GaRb$_2$AgF$_6$ in P$\bar{3}$m1, No. 164
functional: PBEsol
C$_{33}$: 68.02 GPa
C$_{44}$: 3.80 GPa
polycrystalline Poisson's ratio ν (Hill average): 0.278
longitudinal sound speed in the polycrystalline material: 2.648 km s⁻¹
speed of sound (shear waves, polycrystal): 1.469 km s⁻¹
θ$_D$ from elastic constants: 183.1 K

GaAg$_2$BSe$_4$ in I$\bar{4}$, No. 82
functional: PBEsol+D3
m$_e$*: 0.11 m0